Simulation summary

Formula; System; Functional; Remark; Bader net atomic charge of the reacting O at the saddle point [e]; Bader net atomic charge of the reacting H at the saddle point [e]; Bader net atomic charge of the reacting Si at the saddle point [e]; Bader net atomic charge of the reacting N at the saddle point [e]
non-crystalline SiO₂ with 4.1 surface OH groups per square nanometer; "reaction O-H* + Si(NCO)4 → O-Si(NCO)3* + HNCO at a full inhibitor layer of (dimethylamino)trimethylsilane (bound by SiMe3(NMe2) + H* → SiC3H9* + C2H7N; 2.8 per nm²), less one molecule per cell,, supercell area of 1.45 nm²"; r2SCAN+rVV10; "one patch of a glass that a learned potential made; the slab has a lower form"; -1.57; 0.62; 3.31; -1.64